Crystal  Symmetry  Functional  Remark  Mixing energy relative to MgNi2P2 and MgNi2As2 in the I4/mmm structure [meV/atom]
orthorhombic MgNi2AsP  Fmm2  HSE12  doubtful: the cell and its end members may not have kept one structure  10.22
orthorhombic Mg2Ni4AsP3  Amm2  DFT (PBEsol)  doubtful: the cell and its end members may not have kept one structure  4.390